Calculated properties

At the DFT-r2SCAN level, La5YAu6 in Immm shows an orbital-resolved DOS at E_F for La 5d (eV⁻¹ per La atom) of 0.97, an orbital-resolved DOS at E_F for La 4f (eV⁻¹ per La atom) of 0.13, an orbital-resolved DOS at E_F for Y 4d (eV⁻¹ per Y atom) of 0.65 and an orbital-resolved DOS at E_F for Au 5d (eV⁻¹ per Au atom) of 0.084.